| Compound | Space group | Case | Theory | Remark | Highest zone-center phonon frequency [cm⁻¹] |
|---|---|---|---|---|---|
| NiCu3Ag2 | P-3m1, no. 164 | - | DFT-HSE06 | without LO-TO splitting | 253 |
| 3R-ScCuO2 | - | - | PET-OMat-S (machine-learned potential) | without LO-TO splitting | 670 |
| InGa5As3Sb3 | P3m1, no. 156 | - | PET-MAD-S 1.6 (machine-learned potential) | without LO-TO splitting | 262 |
| AgCu2Sn2 | P-6m2, no. 187 | - | PET-OMat-S (machine-learned potential) | without LO-TO splitting | 192 |
| KPtO6I | P312 | +1.5% biaxial strain in the (11-20) plane | DFT-r2SCAN | without LO-TO splitting | 664 |
| ordered TiS1.25Se0.75 | Pm, no. 6 | with the lattice vectors of Zr4S5Se3 | rVV10 | doubtful: a control may not isolate what it is meant to, or may not be quite as described; without LO-TO splitting | 357 |
| TiCu2Sb | P4/mmm, no. 123 | - | DFT-PBEsol | without LO-TO splitting | 293 |
| ordered Sn0.2Si0.8C | I-4m2, no. 119 | - | DFT-r2SCAN | without LO-TO splitting | 896 |
| ordered YHf0.75Zr0.25Bi | C2/m, no. 12 | - | PET-OMat-S (machine-learned potential) | without LO-TO splitting | 178 |
| YFCl2 | P6_3/mmc, no. 194 | - | r2SCAN+D3(BJ) | without LO-TO splitting | 398 |
| Nb4N5 | I4/m, no. 87 | (001) plane strained biaxially by +0.8% | DFT-PBEsol | without LO-TO splitting | 651 |
| CaBi2O6 | P-31m, no. 162 | - | PET-OMAD-S (machine-learned potential) | without LO-TO splitting | 553 |
| GaClBr2 | P1 | on the lattice of InClBr2 | PET-MAD-S 1.6+D3(BJ) (machine-learned potential) | without LO-TO splitting | 266 |
| AgCo2Al3 | P4/mmm, no. 123 | - | DFT-HSE06 | without LO-TO splitting | 415 |
| Sc2AgF8 | C2/m, no. 12 | - | PET-MAD-S 1.6 (machine-learned potential) | without LO-TO splitting | 541 |
| GeN | Pnnm | - | DFT-r2SCAN | without LO-TO splitting | 869 |
| CsRbCaH4 | I4mm | +4.5% shear strain between [100] and [001] | r2SCAN+D4 | without LO-TO splitting | 1113 |
| YMgLaAg | F-43m, no. 216 | - | PET-MAD-S 1.6 (machine-learned potential) | without LO-TO splitting | 208 |
| TaN2F4 | P-1, no. 2 | with the lattice vectors of VN2F4 | r2SCAN+D3(BJ) | without LO-TO splitting | 2424 |
| NbVIr2O8 | Immm, no. 71 | - | SevenNet-0 (machine-learned potential) | without LO-TO splitting | 690 |
| GdPd2In | Fm-3m, no. 225 | - | DFT-HSE06 | without LO-TO splitting | 135 |
| Mg6Ga3Si2Ge | C2, no. 5 | -2.4% biaxial (001) strain at constant perpendicular cell length | PET-OMAD-S (machine-learned potential) | without LO-TO splitting | 350 |
| Ti2NiAu | P4mm, no. 99 | +2.4% biaxial (100) strain at constant perpendicular cell length | MACE-MPA-0 (machine-learned potential) | without LO-TO splitting | 262 |
| RuCd2 | P4/mmm, no. 123 | - | DFT (LDA) | without LO-TO splitting | 243 |
| Ba2SeS2 | C2/m | - | r2SCAN+D4 | without LO-TO splitting | 247 |
| MgPdGa | P-6m2, no. 187 | - | PET-OMat-S (machine-learned potential) | without LO-TO splitting | 227 |
| LiS8 | P-1 | - | rVV10 | without LO-TO splitting | 665 |
| Ba3NP | P6_3/mmc, no. 194 | - | PET-OMAD-S+D3(BJ) (machine-learned potential) | without LO-TO splitting | 506 |
| Pt2In2B | Immm, no. 71 | - | DFT-PBEsol | without LO-TO splitting | 520 |
| ordered Cs0.5Rb1.5TlAgTe2 | Pm, no. 6 | - | DFT-r2SCAN | without LO-TO splitting | 137 |
| MgCN2 | R-3m | - | DFT-PBEsol | without LO-TO splitting | 2145 |
| CaSc2O4 | Cmcm, no. 63 | - | DFT-PBEsol | without LO-TO splitting | 668 |